Sr2Rh5Zn12 (R-3m) by r2SCAN => colour CIELAB (L*) 79, colour CIELAB (a*) -1, colour CIELAB (b*) 0.00, colour CIELAB (C*) 1
Y3NiRu (Pmmn) by r2SCAN => colour CIELAB (L*) 80, colour CIELAB (a*) -1, colour CIELAB (b*) 2, colour CIELAB (C*) 2
LaRuIrP₂ (I4̄m2, no. 119) by r2SCAN => colour CIELAB (L*) 73, colour CIELAB (a*) 2, colour CIELAB (b*) 1, colour CIELAB (C*) 2
SrNi₂Sb₂ (I4/mmm, no. 139) by r2SCAN => colour CIELAB (L*) 74, colour CIELAB (a*) 5, colour CIELAB (b*) 14, colour CIELAB (C*) 15
Mn₂Co₄GaGe (R3̄m, no. 166) by r2SCAN => colour CIELAB (L*) 74, colour CIELAB (a*) -2, colour CIELAB (b*) -7, colour CIELAB (C*) 7
Sc₄MgCu₂Ag (R3̄m, no. 166) by r2SCAN => colour CIELAB (L*) 72, colour CIELAB (a*) 2, colour CIELAB (b*) 2, colour CIELAB (C*) 3
Mg₂Cu₃Au₄ (C2/m, no. 12) by r2SCAN => colour CIELAB (L*) 86, colour CIELAB (a*) 7, colour CIELAB (b*) 13, colour CIELAB (C*) 15
SrRuCuGe₂ (I4̄m2, no. 119) by r2SCAN => colour CIELAB (L*) 73, colour CIELAB (a*) 0.00, colour CIELAB (b*) 4, colour CIELAB (C*) 4